Calculated properties

compound, symmetry, system, theory, remark, result
the reaction Ir(hfac)(CO)2* → Ir(hfac)(CO)* + CO* on Ir(111) precovered with 7.4 Si per nm², -, "1.61 nm² cell, hfac: hexafluoroacetylacetonate", RPBE//rev-vdW-DF2, "the barrier may be too high, as the path starts above the reactants' lowest state", E_TS − E(gas-phase reactant) 0.24 eV
Ta2N, P-31m, "Bi migration by the vacancy mechanism, on Ta's site, paired with a vacancy of Ta", PBEsol on r2SCAN geometries, the same calculation in r2SCAN missed its lab check, extrinsic diffusion activation energy (fixed vacancy concentration) 2.85 eV